1. dissociative electron attachment to gas-phase SnF$_{2}$I yielding SnF$_{2}$⁻ + I: r²SCAN-D4//ωB97X-D3(BJ) (remark: not checked against measurements) thermodynamic energy threshold E$_{thr}$ at 0 K -0.41 eV
2. formation of the Al(NCO)⁺/Cl⁻ ion pair in electron collisions with free AlCl(NCO) molecules: PBE0-D3(BJ)//ωB97X-D3(BJ) (remark: not checked against measurements) thermodynamic energy threshold E$_{thr}$ at 0 K 8.67 eV
3. gas-phase dissociative electron attachment e⁻ + InH3(SMe2) → InH3⁻ + Me2S: r²SCAN-D4//ωB97X-D3(BJ) (remark: not checked against measurements) thermodynamic energy threshold E$_{thr}$ at 0 K 0.04 eV
4. electron-impact dissociative attachment of SeO$_{2}$(OH) gas forming SeO(OH) and O⁻: PBE0-D3(BJ)//ωB97X-D3(BJ) (remark: not checked against measurements) thermodynamic energy threshold E$_{thr}$ at 0 K 1.16 eV